{"formula": "Ca3GeO", "sg": "No. 74", "case": "Bi-for-Ge substitution (Bi_Ge), substituted fraction x = 1/6", "xc": "GGA-PBEsol", "substitutional energy [eV]": -0.14}
{"formula": "YCo2B2", "sg": "I4/mmm", "case": "Mn substituting for Co, 1 in 10", "xc": "GGA-PBEsol", "substitutional energy [eV]": 0.66}